{"formula": "CrAsTe(100) surface", "sg": "Pca2₁, #29", "case": "6.3 Å thin film", "xc": "DFT-r2SCAN", "γ_surf [J/m^2]": 0.64}
{"formula": "YFeF₆(001) surface", "sg": "Fm-3m, #225", "case": "8.2 Å thin film", "xc": "DFT-r2SCAN", "γ_surf [J/m^2]": 0.58}
{"formula": "VTlF₂(11-20) surface", "sg": "R-3m, #166", "case": "4.9 Å thin film", "xc": "DFT-HSE06", "remark": "doubtful: it includes the strain energy of another functional's geometry", "γ_surf [J/m^2]": 0.65}
{"formula": "Co₃Ga₂Al₂(0001) surface", "sg": "R-3m, #166", "case": "12.8 Å thin film", "xc": "PET-OMat-S (machine-learned potential)", "γ_surf [J/m^2]": 1.22}
{"formula": "Fr₄HfTe₄(110) surface", "sg": "I-42m, #121", "case": "21.9 Å thin film", "xc": "DFT-r2SCAN", "γ_surf [J/m^2]": 0.18}
{"formula": "Na₂SrO₂(11-20) surface", "sg": "P-3m1, #164", "case": "9.4 Å thin film", "xc": "DFT-HSE06", "γ_surf [J/m^2]": 0.89}
{"formula": "Sc₃CP(110) surface", "sg": "Cmcm, #63", "case": "6.6 Å thin film", "xc": "optPBE-vdW", "remark": "doubtful: it includes the strain energy of another functional's geometry", "γ_surf [J/m^2]": 1.74}
{"formula": "Sc₃FeC₄(010) surface", "sg": "Immm, #71", "case": "4.3 Å thin film", "xc": "DFT-HSE06", "remark": "doubtful: it includes the strain energy of another functional's geometry", "γ_surf [J/m^2]": 2.47}